Computed values

DFT-r2SCAN gives NiAs-type RhBi [P63/mmc, #194] a magnetization M of 0.00 Bohr magnetons per atom. RPBE predicts that the (001) face of triclinic Au4 Dy1 Pd7 [P-1, #2] has a H adsorption energy (RPBE) of -0.13 eV. the study of a defect (r²SCAN, along one configuration coordinate) predicts that Bi on Sn's site in MgBeSn2P4 [I-4] has a FWHM of the defect emission band at 300 K of 0.25 eV and a defect electron-phonon coupling strength (Huang-Rhys S) of 5.1. DFT-r2SCAN predicts that tetragonal Ba1 Rh1 Sn1 [P4/nmm, #129] (remark: the magnetic order is undecided) has a magnetization M of 0.05 Bohr magnetons per atom.